Task: estimate the r2SCAN ΔSCF on r2SCAN+rVV10 geometries result for a surface Ta atom (bonded to H and 10 Ta; level with the adsorbate-free surface's top heavy atom; one of 2 alike) beside the adsorbed product of the step SiHMe3 → SiMe3* + H* on bare Ta(110) slab (areal coverage of 0.81 per square nanometer) (remark: its lab check passed, but had no case like this; the product may have lower forms).
Answer: core-level Ta 4f7/2 binding energy (from the Fermi level, calibrated to one measured line) 21.94 eV, core-level Ta 4f7/2 binding-energy shift (relative to the substrate's own line) 0.38 eV, initial-state part of the Ta 4f7/2 shift (relative to the substrate's own line) 0.47 eV and final-state (screening) part of the Ta 4f7/2 shift (relative to the substrate's own line) -0.09 eV

Task: estimate the r2SCAN ΔSCF on r2SCAN+rVV10 geometries result for a Ta atom (in Cl3H2NTa; bonded to N and 3 Cl, and to 2 O of the surface) of the adsorbed product of the step O-TaCl4* + NH3 → O-TaCl3(NH2)* + HCl (earlier: TaCl5 binds at O-H and loses Cl as HCl) on hydroxylated α-cristobalite SiO$_2$(101) (single silanols, 4.9 OH/nm²) (areal coverage of 0.61 per square nanometer) (remark: its lab check passed, but had no case like this; its calibration, in a metal, may not carry over; the product may have lower forms; less sure for a transition metal in a compound).
Answer: core-level Ta 4f7/2 binding energy (from the vacuum level of the adsorbate-free surface, calibrated to one measured line) 32.72 eV

Task: estimate the HSE06 ΔSCF on r2SCAN+rVV10 geometries result for a Ta atom (in C12H29N3Ta; bonded to 3 N, and to 2 O of the surface) of the adsorbed product of the step O-H* + Ta(NtBu)(NEt2)3 → O-Ta(NtBu)(NEt2)2* + HNEt2 on hydroxylated (-111) surface of monoclinic HfO$_2$ with 2.3 terminal and 2.3 bridging OH groups per nm² (areal coverage of 0.76 per square nanometer) (remark: its lab check passed, but had no case like this; its calibration, in a metal, may not carry over; the product may have lower forms; less sure for a transition metal in a compound).
Answer: core-level Ta 4f7/2 binding energy (from the vacuum level of the adsorbate-free surface, calibrated to one measured line) 30.01 eV